First-principles data

According to the study of adsorption in HSE06 (starting from r2SCAN+rVV10's structures), the (110) surface plane of ZnBeSe2 (I-42d) has an E_ads(O) from HSE06 of 1.53 eV, an E_ads(S) from HSE06 of 0.86 eV and an oxygen adsorption energy minus sulfur adsorption energy with the HSE06 hybrid functional of 0.68 eV. At the the study of adsorption in HSE06 (starting from r2SCAN's structures) level, the (130) surface plane of Sr2BeP2 (Cmc21) shows an E_ads(O) from HSE06 of -0.67 eV, an E_ads(S) from HSE06 of -1.21 eV and an oxygen adsorption energy minus sulfur adsorption energy with the HSE06 hybrid functional of 0.54 eV. At the the study of adsorption in HSE06 (starting from r2SCAN's structures) level, the (001) surface of Ta2Ir (P42/mnm) shows an E_ads(O) from HSE06 of -2.739 eV. At the the study of adsorption in HSE06 (starting from r2SCAN+rVV10's structures) level, the (010) surface plane of Ag2CdGeTeS3 (Cm) shows an E_ads(O) from HSE06 of 1.55 eV, an E_ads(S) from HSE06 of 0.49 eV and an oxygen adsorption energy minus sulfur adsorption energy with the HSE06 hybrid functional of 1.07 eV. According to the study of adsorption in HSE06 (starting from r2SCAN's structures), the (10-12) surface plane of SrAgP (P63/mmc) has an E_ads(O) from HSE06 of -0.21 eV, an E_ads(S) from HSE06 of -1.06 eV and an oxygen adsorption energy minus sulfur adsorption energy with the HSE06 hybrid functional of 0.85 eV. According to the study of adsorption in HSE06 (starting from r2SCAN's structures), the (110) surface plane of Nb3Al2C (P4132) has an E_ads(O) from HSE06 of -1.828 eV. At the the study of adsorption in HSE06 (starting from r2SCAN+rVV10's structures) level, the (110) surface plane of In2Te2S (Imm2) shows an E_ads(O) from HSE06 of 2.05 eV, an E_ads(S) from HSE06 of 0.31 eV and an oxygen adsorption energy minus sulfur adsorption energy with the HSE06 hybrid functional of 1.74 eV. According to the study of adsorption in HSE06 (starting from r2SCAN's structures), the (110) surface plane of HfCuGe (I4/mmm) has an E_ads(O) from HSE06 of -1.00 eV. At the the study of adsorption in HSE06 (starting from r2SCAN's structures) level, the (100) surface of Sc5ZrN4 (C2/m) shows an E_ads(O) from HSE06 of -3.834 eV. At the the study of adsorption in HSE06 (starting from r2SCAN's structures) level, the (10-10) surface plane of Cr3AlC2 (P63/mmc) shows an E_ads(O) from HSE06 of -1.358 eV. At the the study of adsorption in HSE06 (starting from r2SCAN+rVV10's structures) level, the (10-1) surface plane of ordered SnTe0.75S0.25 (P2/c) shows an E_ads(O) from HSE06 of 1.53 eV, an E_ads(S) from HSE06 of 0.51 eV and an oxygen adsorption energy minus sulfur adsorption energy with the HSE06 hybrid functional of 1.02 eV. According to the study of adsorption in HSE06 (starting from r2SCAN's structures), the (10-1) surface plane of TiNb2C2 (C2/c) has an E_ads(O) from HSE06 of -2.711 eV. According to the study of adsorption in HSE06 (starting from r2SCAN's structures), the (110) surface plane of Ga8BiAs7 (F-43m) (remark: on one of two sides that nearly tie) has an E_ads(O) from HSE06 of 1.16 eV, an E_ads(S) from HSE06 of 0.02 eV and an oxygen adsorption energy minus sulfur adsorption energy with the HSE06 hybrid functional of 1.14 eV. According to the study of adsorption in HSE06 (starting from r2SCAN's structures), the (130) surface plane of Nb4GaC2 (Cmcm) has an E_ads(O) from HSE06 of -2.184 eV. At the the study of adsorption in HSE06 (starting from r2SCAN+rVV10's structures) level, the (001) surface of PbSn4Te5 (I4/mmm) shows an E_ads(O) from HSE06 of 2.00 eV, an E_ads(S) from HSE06 of 0.85 eV and an oxygen adsorption energy minus sulfur adsorption energy with the HSE06 hybrid functional of 1.14 eV. At the the study of adsorption in HSE06 (starting from r2SCAN's structures) level, the (0001) surface plane of Zr5Ge3 (P63/mcm) shows an E_ads(O) from HSE06 of -3.398 eV. At the the study of adsorption in HSE06 (starting from r2SCAN's structures) level, the (110) surface plane of W4Mo5 (I4/mmm) shows an E_ads(O) from HSE06 of -1.76 eV, an E_ads(N) from HSE06 of -2.12 eV and a nitrogen adsorption energy minus oxygen adsorption energy with the HSE06 hybrid functional of -0.364 eV. At the the study of adsorption in HSE06 (starting from r2SCAN+rVV10's structures) level, the (110) surface plane of Cu2HgSnTe3Se (Cm) shows an E_ads(O) from HSE06 of 1.73 eV, an E_ads(S) from HSE06 of 0.12 eV and an oxygen adsorption energy minus sulfur adsorption energy with the HSE06 hybrid functional of 1.612 eV. At the the study of adsorption in HSE06 (starting from r2SCAN's structures) level, the (110) surface plane of cubic ZnS shows an E_ads(O) from HSE06 of 2.56 eV, an E_ads(S) from HSE06 of 1.05 eV and an oxygen adsorption energy minus sulfur adsorption energy with the HSE06 hybrid functional of 1.51 eV. According to the study of adsorption in HSE06 (starting from r2SCAN's structures), the (130) surface plane of Zr4AlN2 (Cmcm) has an E_ads(O) from HSE06 of -2.923 eV. According to the study of adsorption in HSE06 (starting from r2SCAN's structures), the (0001) surface of Sc2N (R-3m) has an E_ads(O) from HSE06 of -3.76 eV. According to the study of adsorption in HSE06 (starting from r2SCAN+rVV10's structures), the (110) surface plane of ordered ZnTe0.5S0.5 (I-42d) has an E_ads(O) from HSE06 of 2.01 eV, an E_ads(S) from HSE06 of 0.62 eV and an oxygen adsorption energy minus sulfur adsorption energy with the HSE06 hybrid functional of 1.40 eV. At the the study of adsorption in HSE06 (starting from r2SCAN's structures) level, the (111) surface plane of Nb4Ga2C (Fd-3m) shows an E_ads(O) from HSE06 of -2.729 eV. According to the study of adsorption in HSE06 (starting from r2SCAN's structures), the (101) surface plane of Ti2Ni2In (P42/mnm) has an E_ads(O) from HSE06 of -1.76 eV, an E_ads(N) from HSE06 of -1.95 eV and a nitrogen adsorption energy minus oxygen adsorption energy with the HSE06 hybrid functional of -0.185 eV.